DFT results

With HSE06, we obtain for a neutral Zr vacancy in Zr2RuGe2 [P4/mbm] (30-atom cell, from the pure elements) (remark: doubtful: it includes the strain energy of another functional's geometry) a formation energy E_f of 3.82 eV. Calculations on TaW2 [P63/mmc] with PBEsol yield a formation energy per atom of 0.10 eV per atom. Calculations on the (11-20) RbMgSbBr6 surface [P312] (d_slab = 14.1 Å) with PBEsol+D3 yield an IP of 6.56 eV. Calculations on the (010) Ca2Ir2InSn3 surface [Cm] (d_slab = 10.8 Å) with PBEsol yield a surface energy σ of 1.22 J/m². With r²SCAN, we obtain for Cu_{Se}^× (next to 3 Cu and 1 Ge) in TiCu6GeSe8 [I-4m2] (32-atom supercell) a mean density of states in a window of roughly ±0.4 eV centred on EF of 0.496 states/eV per atom. With optPBE-vdW, we obtain for Cd_{In} in BaAu2InBi [I-4m2] (1-in-5 replacement) a mean density of states in a window of roughly ±0.4 eV centred on EF of 0.510 states/eV per atom. With r²SCAN, we obtain for the (110) surface of WMo3 [Fm-3m] (6.7 Å film) a mean nearest-neighbour distance of 2.661 Å, a film thickness measured between the outermost atomic centers of 4.323 Å and a smallest interatomic separation of 2.643 Å. Calculations on H_{i}^× in HgZn4Se2Te3 [Cm] (30-atom host supercell, chemical potentials taken from the elemental phases) with HSE06 (remark: doubtful: it includes the strain energy of another functional's geometry) yield a formation energy E_f of 1.82 eV. With LDA, we obtain for the (11-20) Mg3Ga surface [P-6m2] (d_slab = 9.5 Å) (remark: doubtful) a mean density of states in a window of roughly ±0.2 eV centred on EF of 0.428 states/eV per atom. With r²SCAN, we obtain for the (010) La3NPBi surface [P21/m] (d_slab = 8.6 Å) an IP of 3.04 eV. Calculations on the (100) TaMo10 surface [C2/m] (d_slab = 16.8 Å) with r²SCAN (remark: doubtful: the cell may not be fully relaxed) yield a smallest interatomic separation of 2.486 Å. With r²SCAN, we obtain for F substituting for O in a sheet of Pb2CdO2I2 (1 in 10) a WF of 2.83 eV.